DFT results

With SevenNet-l3i5 (machine-learned potential), we obtain for CsP4F13 (I-4) a ΔH_f of -2.44 eV per atom.
With PET-MAD-S 1.6 (machine-learned potential), we obtain for Pb2AsPS6 (C2/m) a min. optical phonon freq. at Γ (imag. as negative) of -220.4 1/cm.